Formula & Space group & System & measured & Method & Calculated band gap [eV] \\
\hline
Hf$_2$IrPd & - & (001)-oriented film, ca. 9 Å thick, in the ordered crystal's own setting & - & HSE06 & 0.00 \\
Pd2CuIn4 & R-3m & (10-11) surface, 7.3 Å film & - & r2SCAN+SOC & 0.00 \\
Ru$_3$Ni & P$\bar{6}$m2 & (11$\bar{2}$0) surface plane, film thickness 4.0 Å & - & HSE06 & 0.00 \\
Lu2Te3 & Fddd & (001) surface, 6.3 Å film & - & HISS+SOC & 2.00 \\
Li$_2$CaBr$_4$ & C2/m & (110) surface plane, film thickness 12.1 Å & - & HSE06 & 5.64 \\
CoAl (cobalt aluminide) & P2$_1$3 & - & CoAl (Pm-3m): band gap 0 eV (metallic, no gap) & HSEsol & 0.46 \\
Co$_5$NiAl$_6$ & P2/m & (100) surface plane, film thickness 12.0 Å & - & HSE06 & 0.00 \\
Sr$_2$MgAu & - & (110)-oriented film, thickness t ≈ 8 Å (ordered-cell indices), Cu substitution at the outermost Au sites & - & HSE06 & 0.00 \\